C18H15FO [Pc, monoclinic] by r²SCAN+rVV10 shifted to the HSE06 gap => refractive index at 589 nm (at 44° from c) 1.72, refractive index at 589 nm (along b) 1.88, refractive index at 589 nm (at 34° from a) 1.91
C2H3AgN6O2 [P21/c, monoclinic] by r²SCAN+rVV10 shifted to the HSE06 gap => refractive index at 589 nm (along c) 1.64, refractive index at 589 nm (perpendicular to the bc plane) 2.00, refractive index at 589 nm (along b) 2.15
MgPtTeO6 [P-31c, trigonal] by r²SCAN shifted to the HSE06 gap => refractive index at 589 nm (across c) 2.24, refractive index at 589 nm (along c) 2.00
C16H16N6 [P21/c, monoclinic] by r²SCAN+rVV10 shifted to the HSE06 gap => refractive index at 589 nm (along b) 1.97, refractive index at 589 nm (at 26° from c) 2.16, refractive index at 589 nm (at 33° from a) 2.24
Sr2ScPaO6 [P21/c] by r²SCAN shifted to the HSE06 gap => refractive index at 589 nm (at 21° from c) 1.95, refractive index at 589 nm (along b) 1.96, refractive index at 589 nm (at 14° from a) 1.97
SrLaMnN4 [P21/m, monoclinic] by r²SCAN shifted to the HSE06 gap => refractive index at 589 nm (at 32° from c) 2.90, refractive index at 589 nm (along b) 3.10, refractive index at 589 nm (at 15° from a) 3.13
Na6HfF12 [P-1, triclinic] by r²SCAN shifted to the HSE06 gap => refractive index at 589 nm (at 44° from c) 1.40, refractive index at 589 nm (at 46° from a) 1.54, refractive index at 589 nm (at 37° from b) 3.71
K4BiF [Cmcm, orthorhombic] by r²SCAN+rVV10 shifted to the HSE06 gap => refractive index at 589 nm (along a) 2.72, refractive index at 589 nm (along b) 3.12, refractive index at 589 nm (along c) 3.07
C11H13BrN2O [P21, monoclinic] by r²SCAN+rVV10 shifted to the HSE06 gap => refractive index at 589 nm (along b) 1.66, refractive index at 589 nm (at 30° from c) 1.70, refractive index at 589 nm (at 31° from a) 1.89
SrZnOTe [P212121, orthorhombic] by r²SCAN shifted to the HSE06 gap => refractive index at 589 nm (along a) 2.41, refractive index at 589 nm (along b) 2.60, refractive index at 589 nm (along c) 2.43
Na2NpO2Br4 [C2/m, monoclinic] by r²SCAN+rVV10 shifted to the HSE06 gap => refractive index at 589 nm (at 30° from c) 1.82, refractive index at 589 nm (at 32° from a) 1.95, refractive index at 589 nm (along b) 2.02
Rb2EuF6 [P-3m1, trigonal] by r²SCAN shifted to the HSE06 gap => refractive index at 589 nm (across c) 1.85, refractive index at 589 nm (along c) 1.67
FrTiPo2 [C2/c, monoclinic] by r²SCAN+rVV10 shifted to the HSE06 gap => refractive index at 589 nm (at 17° from b) 2.57, refractive index at 589 nm (at 30° from a) 2.60, refractive index at 589 nm (along c) 3.73
C13H13FN2OS [P-1, triclinic] by r²SCAN+rVV10 shifted to the HSE06 gap => refractive index at 589 nm (at 29° from c) 1.69, refractive index at 589 nm (at 22° from b) 1.74, refractive index at 589 nm (at 15° from a) 2.07
Hf(Se2O5)(SeO4) [Cc, monoclinic] by r²SCAN shifted to the HSE06 gap => refractive index at 589 nm (nearly perpendicular to the ab plane) 1.82, refractive index at 589 nm (at 4° from a) 1.84, refractive index at 589 nm (along b) 1.86
Cd5O4(OH)2 [P-3m1, trigonal] by r²SCAN+rVV10 shifted to the HSE06 gap => refractive index at 589 nm (across c) 2.27, refractive index at 589 nm (along c) 2.16